DFT results

compound & theory & result \\
\hline
nickel (111) surface with adsorbed O atoms & the mean of r2SCAN and BEEF-vdW & adsorption energy ΔE_O at θ = 1/4 ML -2.38 eV; differential O adsorption energy from 1/4 to 1/2 ML -1.38 eV; differential E$_{ad}$ of O (θ from 1/2 to 1 ML) 0.18 eV; ΔWF at 1/4 ML coverage 0.91 eV; perpendicular O vibrational frequency at 1/4 ML 510 1/cm; energy of surface–subsurface layer interchange in the presence of chemisorbed O 0.00 eV/atom \\
rhenium (0001) surface with adsorbed O atoms & the mean of r2SCAN and BEEF-vdW & adsorption energy ΔE_O at θ = 1/4 ML -3.56 eV; differential O adsorption energy from 1/4 to 1/2 ML -3.42 eV; differential E$_{ad}$ of O (θ from 1/2 to 1 ML) -2.99 eV; ΔWF at 1/4 ML coverage 0.15 eV; perpendicular O vibrational frequency at 1/4 ML 538 1/cm; energy of surface–subsurface layer interchange in the presence of chemisorbed O 0.00 eV/atom \\
oxygen adsorbed on Ir(111) strained by +1% & the mean of r2SCAN and BEEF-vdW & adsorption energy ΔE_O at θ = 1/4 ML -1.66 eV; differential O adsorption energy from 1/4 to 1/2 ML -1.36 eV; differential E$_{ad}$ of O (θ from 1/2 to 1 ML) -0.5 eV; ΔWF at 1/4 ML coverage 0.18 eV; perpendicular O vibrational frequency at 1/4 ML 469 1/cm; energy of surface–subsurface layer interchange in the presence of chemisorbed O 0.00 eV/atom \\
oxygen on +3%-strained Co_ML/Ni(111) & RPA (VASP, k points: 12) & adsorption energy ΔE_O at θ = 1/4 ML -2.44 eV; differential O adsorption energy from 1/4 to 1/2 ML -1.63 eV \\
oxygen on -1.5%-strained Ni_ML/Pd(111) & the mean of r2SCAN and BEEF-vdW & adsorption energy ΔE_O at θ = 1/4 ML -2.59 eV; perpendicular O vibrational frequency at 1/4 ML 404 1/cm; energy of surface–subsurface layer interchange in the presence of chemisorbed O 0.59 eV/atom \\
chemisorbed O on 1 ML Al/Ta(110) & r2SCAN (VASP, four layers) & adsorption energy ΔE_O at θ = 1/4 ML -4.56 eV; perpendicular O vibrational frequency at 1/4 ML 344 1/cm \\
oxygen on Au(111) & r2SCAN (VASP, four layers) & adsorption energy ΔE_O at θ = 1/4 ML -0.14 eV; ΔWF at 1/4 ML coverage 0.60 eV \\
O/Pd/Rh/Pd(111) at +2% strain & the mean of r2SCAN and BEEF-vdW & adsorption energy ΔE_O at θ = 1/4 ML -1.31 eV; perpendicular O vibrational frequency at 1/4 ML 409 1/cm; energy of surface–subsurface layer interchange in the presence of chemisorbed O -0.26 eV/atom \\
chemisorbed O on 1 ML Re/Ru(0001) & r2SCAN (our DFT code, free layers: 2, k points: 12, layers: 4) & adsorption energy ΔE_O at θ = 1/4 ML -3.58 eV \\
oxygen on Co(0001) at +3% strain & HSE06 (VASP, free layers: 2, layers: 4) & adsorption energy ΔE_O at θ = 1/4 ML -2.02 eV; ΔWF at 1/4 ML coverage 0.99 eV \\
O adlayer on a monolayer Ir film atop Pt on the Pd(111) substrate & the mean of r2SCAN and BEEF-vdW & adsorption energy ΔE_O at θ = 1/4 ML -2.16 eV; perpendicular O vibrational frequency at 1/4 ML 456 1/cm; energy of surface–subsurface layer interchange in the presence of chemisorbed O 0.25 eV/atom \\
O/Cu/Ru/Cu(111) at +2.7% strain & r2SCAN (our DFT code, free layers: 2, k points: 12, layers: 4) & adsorption energy ΔE_O at θ = 1/4 ML -2.50 eV; differential O adsorption energy from 1/4 to 1/2 ML -0.52 eV \\
oxygen on +8%-strained Ru_ML/Ir(111) & r2SCAN (VASP, free layers: 2, k points: 12, layers: 6) & adsorption energy ΔE_O at θ = 1/4 ML -3.65 eV; differential O adsorption energy from 1/4 to 1/2 ML -2.16 eV \\
O/Ru/Os/Ru(0001) at +1% strain & the mean of r2SCAN and BEEF-vdW & adsorption energy ΔE_O at θ = 1/4 ML -2.84 eV; differential O adsorption energy from 1/4 to 1/2 ML -2.24 eV; energy of surface–subsurface layer interchange in the presence of chemisorbed O 0.18 eV/atom \\
O-covered Co monolayer on Co/Cu(111) & BEEF-vdW (VASP) & adsorption energy ΔE_O at θ = 1/4 ML -2.47 eV \\
chemisorbed O on 1 ML Ir/Rh(111) & the mean of r2SCAN and BEEF-vdW & adsorption energy ΔE_O at θ = 1/4 ML -1.56 eV; ΔWF at 1/4 ML coverage 0.27 eV; energy of surface–subsurface layer interchange in the presence of chemisorbed O -0.23 eV/atom \\